Computed values

r2SCAN+rVV10 gives an unsupported 6-cation-layer slab model of the rutile (P42/mnm) TiO2 (110) surface (1 Si_Ti in a bare 2×1 cell of 38 Å², dopants in the first cation layer) (remark: this method missed its lab check) a silicon segregation energy ΔE_seg (zero at the film center, negative = more stable) of -0.117 eV per Si. r2SCAN on r2SCAN+rVV10 geometries predicts that a P-3m1 hexagonal La2O3 (0001) film, free-standing, 6 cation layers (indexed on a 3.9 × 3.9 × 6.1 Å cell, 2×2 cell, bare, doped with 1 Si for La and 1 N for O per 53 Å² cell, dopants in the second cation layer) (remark: the same calculation in r2SCAN+rVV10 missed its lab check) has a silicon segregation energy ΔE_seg (zero at the film center, negative = more stable) of -0.184 eV per Si.